Task: estimate the HISS result for interstitial O near the SiO2/GaN(1-100) interface (0.5 Å into the amorphous SiO2 from interface 1, bonded to 2 Si at charge 0, bonded to 2 Si at charge -2, Fermi level at the VBM of GaN, against O2 molecules) (remark: one site in one model; the defect moves or rebonds away from this site; not checked against measurements).
Answer: formation energy (charge 0) -1.71 eV and formation energy (charge -1) 2.10 eV

Q: What does rev-vdW-DF2 give for a single H atom bound to the Al/Co-terminated CoAl(110) slab already bearing 6.6 Cl adatoms per nm² (0.91 nm² cell) (remark: this method missed its lab check on clean surfaces)?
A: The formation energy (against H2(g)) is -0.48 eV and the change in adsorption energy from the clean surface (positive if weaker) is 0.26 eV.

Q: What does DFT-HSE06 give for In on Hf's site near the interface of amorphous HfO2 on amorphous In3GaZn2O8 (2.1 Å into the amorphous HfO2 from interface 2, at a site bonded to 7 O, Fermi level at the VBM of amorphous In3GaZn2O8, against tetragonal In and hcp Hf) (remark: one site in one model; a hybrid's energy for a metal is a doubtful reference; not checked against measurements)?
A: The formation energy (charge +1) is 6.45 eV, the formation energy (charge 0) is 8.15 eV and the formation energy (charge -1) is 8.89 eV.

Task: estimate the r²SCAN+rVV10//rev-vdW-DF2 result for Hf(CpH)CpCl adsorbed on Hf/N-terminated HfN(100) (remark: the same calculation in rev-vdW-DF2 missed its lab check).
Answer: formation energy (against Hf(s), CH4(g), HCl(g) and H2(g)) 7.24 eV

Q: What does DFT-r2SCAN give for a-In-Ga-Zn-O (In:Ga:Zn = 1:1:2) containing an O_i defect (at a site where it rests at charge 0 as a peroxide ion, with O bonded to Ga at 1.93 Å, Zn at 2.04 Å, and O bonded to Ga at 1.89 Å, Zn at 1.97 Å, Fermi level at the conduction band minimum, against ½O2) (remark: a learned potential made the glass; not checked against measurements, and a related check on crystals missed; a single hole may be bound too weakly; one site in one model)?
A: The formation energy (charge -1) is -0.66 eV.

Task: estimate the rev-vdW-DF2 result for Ti(CH3CH(CH2)O) bound to the mixed Si–Ti termination of Ti5Si3(0001) (remark: this method missed its lab check).
Answer: formation energy (against Ti(s), CH4(g), H2O(g) and H2(g)) -0.42 eV

Q: What does HISS give for interstitial H near the HfO2/GaN(0001) interface (1.0 Å into the amorphous HfO2 from interface 1, the Ga face, (0001), of GaN against HfO2, bonded to 1 O at charge +1, bonded to 2 Hf at charge -1, Fermi level at the VBM of GaN, against H2 molecules) (remark: one site in one model; the H stays a proton, with its electrons on the stack's own atoms; not checked against measurements)?
A: The formation energy (charge 0) is 1.63 eV.

Q: What does DD-PBE0 give for a single H substituting for one O in amorphous In–Ti oxide of composition In:Ti = 5:1 (mean over sites, Fermi level at the conduction band minimum, against ½O2 and ½H2) (remark: a learned potential made the glass; not checked against measurements; single trapped electrons weren't searched, and may be lower in hybrids)?
A: The formation energy (charge +1) is 3.32 eV.

Q: What does DFT-r2SCAN give for interstitial H close to the interface of Al2O3 on the As-terminated (001) surface of GaAs (3.5 Å into the amorphous Al2O3 from interface 2, the lower As-terminated (001) face of GaAs against Al2O3, bonded to 1 O at charge +1, bonded to 1 Al at charge -1, Fermi level at the VBM of GaAs, against H2 molecules) (remark: one site in one model; its depth differs with its charge; not checked against measurements)?
A: The formation energy (charge -1) is 0.90 eV.

Task: estimate the r²SCAN+rVV10//rev-vdW-DF2 result for Al(EtCp)(CH3) adsorbed on Al-terminated NiAl(100) (remark: the same calculation in rev-vdW-DF2 missed its lab check; an adsorbate's ring lies on the surface, and has nearly left its metal; some starts fell apart, so it may be short-lived).
Answer: formation energy (against Al(s), CH4(g) and H2(g)) 6.37 eV

Task: estimate the DFT-r2SCAN result for oxygen vacancy (V_O) in amorphous indium tantalum oxide with In:Ta = 5:1 (mean over sites, Fermi level at the conduction band minimum, against ½O2) (remark: a learned potential made the glass; not checked against measurements; single trapped electrons weren't searched, and may be lower in hybrids).
Answer: formation energy (charge +2) 2.47 eV

Q: What does optB88-vdW//rev-vdW-DF2 give for NiCl on H-precovered (11.5 nm⁻²) Ni-terminated δ-Ni2Si(100), b<a<c (1.05 nm² cell) (remark: the same calculation in rev-vdW-DF2 missed its lab check on clean surfaces)?
A: The formation energy (against Ni(s), HCl(g) and H2(g)) is -1.08 eV and the change in adsorption energy from the clean surface (positive if weaker) is 0.25 eV.

Task: estimate the DFT-r2SCAN result for O vacancy near the amorphous La2O3/amorphous HfO2 interface (5.7 Å into the amorphous La2O3 from interface 1, at a site bonded to 4 La, Fermi level at the VBM of amorphous La2O3, against O2 molecules) (remark: one site in one model; a nearby site is lower; a lower state of another sort isn't counted; not converged with the cell's size; not checked against measurements).
Answer: formation energy (charge +1) 3.06 eV

Q: What does HISS give for interstitial oxygen near the interface between amorphous Al2O3 and the underlying amorphous InGa3Zn2O8 (0.8 Å into the amorphous InGa3Zn2O8 from interface 1, bonded to 1 O + 1 Zn at charge +1, bonded to 1 Al + 1 Ga + 1 Zn at charge -2, Fermi level at the VBM of amorphous InGa3Zn2O8, against O2 molecules) (remark: one site in one model; includes a wider rearrangement of the stack; the defect moves or rebonds away from this site; not converged with the cell's size; its depth differs with its charge; not checked against measurements)?
A: The formation energy (charge -2) is 6.25 eV.

Task: estimate the HISS result for interstitial H near the interface of amorphous HfO2 on amorphous Al2O3 (1.9 Å into the amorphous Al2O3 from interface 1, bonded to 1 O at charge +1, bonded to 2 Al at charge -1, Fermi level at the VBM of amorphous HfO2, against H2 molecules) (remark: one site in one model; the H stays a proton, with its electrons on the stack's own atoms; not checked against measurements).
Answer: formation energy (charge 0) 1.99 eV

Q: What does r²SCAN+rVV10//rev-vdW-DF2 give for Al(CH3)2Cl2(ads) on Ni2Al3(10-11) with Al termination (remark: the same calculation in rev-vdW-DF2 missed its lab check)?
A: The formation energy (against Al(s), CH4(g), HCl(g) and H2(g)) is -3.47 eV.

Task: estimate the rev-vdW-DF2 result for atomic H adsorbed on Ir(211) precovered with 9.1 O per nm² (1.09 nm² cell) (remark: this method missed its lab check on clean surfaces; the layer rearranges into a lower form than its reference; the search may have missed a lower arrangement of the layer).
Answer: formation energy (against H2(g)) -0.41 eV and change in adsorption energy from the clean surface (positive if weaker) 0.36 eV

Q: What does DFT-r2SCAN give for missing oxygen atom in amorphous In-Ga-Sn oxide with In, Ga and Sn in the atomic ratio 1:1:1 (mean over sites, Fermi level at the conduction band minimum, against ½O2) (remark: a learned potential made the glass; not checked against measurements; some of its traps are shallow in r2SCAN, and may ionise in a larger cell)?
A: The formation energy (charge 0) is 3.27 eV.

Task: estimate the r²SCAN+rVV10//rev-vdW-DF2 result for CH2CHCH on Al/Ir-terminated IrAl(110) with 3.9 preadsorbed Al atoms/nm² (1.02 nm² cell) (remark: the same calculation in rev-vdW-DF2 missed its lab check on clean surfaces).
Answer: formation energy (against CH4(g) and H2(g)) 2.06 eV and change in adsorption energy from the clean surface (positive if weaker) -1.00 eV

Task: estimate the DFT-HSE06 result for interstitial H near the Al2O3/Si(001) interface (7.9 Å into the Si from interface 2, the lower (001) face of Si against Al2O3, bonded to 2 Si at charge +1, bonded to 1 Si at charge -1, Fermi level at the VBM of Si, against H2 molecules) (remark: one site in one model; its depth differs with its charge; not checked against measurements).
Answer: formation energy (charge +1) 0.89 eV

Q: What does optB88-vdW//rev-vdW-DF2 give for MeCp-precovered Ru(0001) (1.9 ligands/nm²) with adsorbed CH2 (1.59 nm² cell) (remark: the same calculation in rev-vdW-DF2 missed its lab check on clean surfaces)?
A: The formation energy (against CH4(g) and H2(g)) is 0.59 eV.

Q: What does r²SCAN+rVV10//rev-vdW-DF2 give for CCH2CHC(ads) on O-precovered Rh(211) with an O areal density of 5.6 × 10^14 cm⁻² (1.07 nm² cell) (remark: the same calculation in rev-vdW-DF2 missed its lab check on clean surfaces; the layer rearranges into a higher form than its reference, and a lower one may exist; the search may have missed a lower arrangement of the layer; the slab's lower magnetic state isn't used)?
A: The formation energy (against CH4(g) and H2(g)) is 4.54 eV and the change in adsorption energy from the clean surface (positive if weaker) is 0.80 eV.

Task: estimate the RPBE//rev-vdW-DF2 result for Mo(NH3)Cp2 adsorbed on Mo/N-terminated β-Mo2N(001) (remark: the same calculation in rev-vdW-DF2 missed its lab check; an adsorbate's ring lies on the surface, and has nearly left its metal).
Answer: formation energy (against Mo(s), CH4(g), NH3(g) and H2(g)) 12.97 eV

Q: What does rev-vdW-DF2 give for Ni(Me-amd) adsorbed on Si-terminated NiSi2(111) precovered with 5.2 Cl per nm² (1.15 nm² cell, Me-amd: N,N'-dimethylacetamidinate) (remark: this method missed its lab check on clean surfaces)?
A: The formation energy (against Ni(s), CH4(g), NH3(g) and H2(g)) is 2.20 eV and the change in adsorption energy from the clean surface (positive if weaker) is -0.16 eV.

Q: What does DFT-r2SCAN give for a Si vacancy near the Si2N2O/Si(001) interface (5.0 Å into the Si from interface 2, at a site bonded to 4 Si, Fermi level at the VBM of Si, against Si) (remark: one site in one model; its rebonding leaves an atom further out short of a bond; not converged with the cell's size; not checked against measurements)?
A: The formation energy (charge +2) is 3.63 eV.

Q: What does HISS give for interstitial O near the interface of amorphous Al2O3 on bixbyite In2O3(001) (2.7 Å into the amorphous Al2O3 from interface 2, bonded to 1 Al + 1 In + 1 O at charge +2, bonded to 2 Al + 2 In at charge -2, Fermi level at the VBM of bixbyite In2O3, against O2 molecules) (remark: one site in one model; includes a wider rearrangement of the stack; the defect moves or rebonds away from this site; not converged with the cell's size; its depth differs with its charge; not checked against measurements)?
A: The formation energy (charge -2) is 6.86 eV.

Task: estimate the DFT-HSE06 result for interstitial H near the interface of nitrided SiO2 on Si(110) (9.4 Å into the Si from interface 1, bonded to 2 Si at charge +1, bonded to 1 Si at charge -1, Fermi level at the VBM of Si, against H2 molecules) (remark: one site in one model; its depth differs with its charge; not checked against measurements).
Answer: formation energy (charge -1) 2.42 eV

Q: What does DFT-r2SCAN give for Ga on As's site near the interface of HfO2 on GaAs(110) (5.2 Å into the GaAs from interface 1, the upper (110) face of GaAs against HfO2, at a site bonded to 4 Ga, Fermi level at the VBM of GaAs, against α-Ga and grey As) (remark: one site in one model; not checked against measurements)?
A: The formation energy (charge +1) is 2.58 eV, the formation energy (charge 0) is 2.48 eV, the formation energy (charge -1) is 2.64 eV and the formation energy (charge -2) is 3.07 eV.

Q: What does DFT-r2SCAN give for C interstitial near the nitrided SiO2/4H-SiC interface on the polar (0001) and (000-1) faces (5.4 Å into the 4H-SiC from interface 2, the C face, (000-1), of 4H-SiC against nitrided SiO2, bonded to 1 C + 2 Si at charge +2, bonded to 4 Si at charge -2, Fermi level at the VBM of 4H-SiC, against graphite) (remark: one site in one model; not checked against measurements)?
A: The formation energy (charge +2) is 4.72 eV, the formation energy (charge +1) is 5.14 eV, the formation energy (charge 0) is 6.25 eV and the formation energy (charge -1) is 8.64 eV.

Task: estimate the r²SCAN+rVV10//rev-vdW-DF2 result for the H adatom on F-precovered, Si-terminated Mo3Si(110) (17.7 F/nm²) (1.35 nm² cell) (remark: the same calculation in rev-vdW-DF2 missed its lab check on clean surfaces; the surface itself rearranges).
Answer: formation energy (against H2(g)) 0.02 eV and change in adsorption energy from the clean surface (positive if weaker) 0.16 eV

Task: estimate the DFT-r2SCAN result for substitutional Zn on the Si site near the a-SiO2/a-InGaZnO4 interface, model 2 (1.6 Å into the amorphous SiO2 from interface 2, at a site bonded to 4 O, Fermi level at the VBM of amorphous InGaZnO4, against hcp Zn and Si) (remark: one site in one model; includes a wider rearrangement of the stack; not checked against measurements).
Answer: formation energy (charge -1) 8.21 eV

Q: What does DFT-HSE06 give for missing oxygen atom in amorphous In-Ga-Sn oxide with In, Ga and Sn in the atomic ratio 4:1:1 (mean over 4 sites with 3 In + 1 Sn around the O site, Fermi level at the conduction band minimum, against ½O2) (remark: a learned potential made the glass; not checked against measurements)?
A: The formation energy (charge +2) is 2.39 eV.